We ran DFT-HSE06 on a nearest-neighbor F_{O}–Ge_{Y} pair in cubic Y2O3 (charge -1, spin 1/2, on the Y site with 6 O at a mean 2.28 Å, about C1 symmetry, nucleus: Y with 1 F at 2.22 Å and 5 O at 2.23 to 2.34 Å, 3.48 Å from the atom with the most spin) (remark: the isotropic part lacks core polarization) and found that its smallest-magnitude principal component of A(⁸⁹Y) is -8.74 MHz, its intermediate-magnitude principal value of the ⁸⁹Y hyperfine tensor is -9.06 MHz and its ⁸⁹Y HFC principal value (largest in magnitude) is -14.0 MHz.
When an S atom (in SH; bonded to H, and to Si of the surface; donating an H bond to N) of the adsorbed product of the step NH2* + H2S → SH* + NH3 on (10-10) surface of β-Si3N4 with NH2 and NH coverages of 4.5 and 4.5 nm⁻² (adsorbed at an areal density of 0.76/nm²) is calculated with PBEsol ΔSCF on r2SCAN+rVV10 geometries (remark: its lab check passed, but had no case like this; the product may have lower forms), the S 2p3/2 binding energy (referenced to the vacuum level of the adsorbate-free surface, calibrated to one measured line) is 166.08 eV.
When *H2O → *OH + *H on CH2CHCH2*-precovered Mo(321), 2.7 CH2CHCH2* nm⁻² (simulation cell of 1.11 nm² in the surface plane) is calculated with rev-vdW-DF2, the TS O···H distance (bond cleavage) is 1.24 Å, the magnitude of the imaginary frequency at the transition state in the rigid-slab approximation is 1360 cm^-1, the Q_ads^TS (Bader, net) is -0.37 e and the zero-point energy contribution to the forward activation barrier is -0.18 eV.
We ran r2SCAN-D4//ωB97X-D3(BJ) on the gas-phase oxidative addition Rh(EtCp)(CO) + PH3 → RhH(EtCp)(PH2)(CO) (remark: the same calculation in ωB97M-V missed its lab check on transition metals' reaction enthalpies) and found that its H(products) − H(reactants) at 298 K is -193.2 kJ mol⁻¹.